{"formula": "Zr2HfCa3N6", "sg": "C2/m, #12", "case": "C atom occupying a N lattice site, Wyckoff 4i, at 0.17 0 0.06 in direct coordinates", "xc": "r2SCAN with HSE06 band edges", "remark": "further charges may be stable", "number of unpaired spins in charge state +3": 0.00, "number of unpaired spins in charge state +1": 2, "number of unpaired spins in charge state 0": 1, "number of unpaired spins in charge state -1": 0.00}
{"formula": "Ca3AsN", "sg": "Pnma", "case": "N vacancy, in the growth that favours it most", "xc": "r2SCAN with HSE06 band edges", "remark": "further charges may be stable", "formation energy at the VBM for charge state +3 [eV]": -1.32, "formation energy at the VBM for charge state +2 [eV]": -1.61, "formation energy at the VBM for charge state +1 [eV]": -0.71, "formation energy at the VBM for charge state 0 [eV]": 0.99}